Simulation summary

Calculations on interstitial O in amorphous InGaZnO4 (at a site where it rests at charge 0 as a peroxide ion, with O bonded to In at 2.24 Å, In at 2.25 Å, In at 2.30 Å, and O bonded to Ga at 2.09 Å, Ga at 2.32 Å) with DD-PBE0 (remark: a learned potential made the glass; not checked against measurements, and a related check on crystals missed; a single hole may be bound too weakly; one site in one model) yield an E_c − ε(1-/0) of 1.39 eV, an E_c − ε(2-/1-) of 1.57 eV, an acceptor ionization energy (1-/0) of 1.91 eV and an ε(2-/1-) − E_v of 1.73 eV. With HSE06 (relaxed in HSE06), we obtain for interstitial O in amorphous Ga-Zn-O with an Ga/Zn atomic ratio of 1/2 (site hosting a peroxide (O₂²⁻) unit at defect charge 0, one O lying 1.92 and 2.08 Å from two Zn atoms, the other 1.88 Å from Ga and 2.03 Å from Zn) (remark: a learned potential made the glass; not checked against measurements, and a related check on crystals missed; one site in one model; includes a lasting rearrangement of the glass) an E_c − ε(2-/1-) of 1.52 eV, an ε(2-/0) − E_v of 1.22 eV and an ε(2-/1-) − E_v of 1.07 eV. With HSE06 (relaxed in HSE06), we obtain for H interstitial in 2:1:1 (In:Ga:Zn) amorphous In-Ga-Zn oxide (171-atom supercell, sample 3) (remark: a learned potential made the glass; not checked against measurements; the RPA puts such levels lower in energy) a thermodynamic transition level (+1/-1) below E_C (most favorable site per charge state, only hydride configurations at q = -1) of -1.02 eV and an E_CBM − ε(+1/-1), each charge state in its own ground-state site of -0.82 eV. With hybrid DFT (HSE06), we obtain for F on O's site in amorphous In-Ga-Zn oxide (In:Ga:Zn = 10:1:1) (at an O site originally bonded to In at 2.01 Å, In at 2.12 Å, In at 2.14 Å) (remark: a learned potential made the glass; not checked against measurements; one site in one model) an E_c − ε(1-/1+) of -0.84 eV. With HSE06 (relaxed in HSE06), we obtain for an interstitial O2 molecule in a-InZnO with In:Zn = 5:1 (at a site beside a void where it rests at charge 0 as a triplet O2 molecule, with O bonded to In at 2.37 Å, In at 2.44 Å, and O bonded to no metal) (remark: a learned potential made the glass; not checked against measurements, and a related check on crystals missed; one site in one model) an E_c − ε(2-/0) of 0.04 eV. Calculations on the Cl dopant at the O site of amorphous In-Zn-O with cation ratio In:Zn = 1:1 (where the host O had one 1.93 Å bond to Zn and three bonds to In of 2.11, 2.13 and 2.62 Å) with hybrid DFT (HSE06) (remark: a learned potential made the glass; not checked against measurements; one site in one model; includes a lasting rearrangement of the glass; in a larger cell the conduction band may take its electrons) yield an E_c − ε(1-/1+) of -1.16 eV. Calculations on chlorine substituting for oxygen in amorphous indium gallium zinc oxide (In:Ga:Zn = 1:1:4) (in place of an O atom that had two Zn neighbors at 1.91 and 1.92 Å and one In neighbor at 2.08 Å) with DFT (r2SCAN) (remark: a learned potential made the glass; not checked against measurements; one site in one model; includes a lasting rearrangement of the glass) yield an E_c − ε(1-/1+) of -0.79 eV. With HSE06 (relaxed in HSE06), we obtain for interstitial O in amorphous In-Ga-Zn oxide (In:Ga:Zn = 2:1:2) (at a site where it rests at charge 0 as a peroxide ion, with O bonded to Zn at 2.00 Å, In at 2.14 Å, and O bonded to Zn at 1.93 Å, In at 2.27 Å) (remark: a learned potential made the glass; not checked against measurements, and a related check on crystals missed; one site in one model) an E_c − ε(1-/0) of -0.07 eV, an E_c − ε(2-/1-) of 0.82 eV, an ε(2-/0) − E_v of 1.99 eV, an acceptor ionization energy (1-/0) of 2.43 eV and an ε(2-/1-) − E_v of 1.54 eV.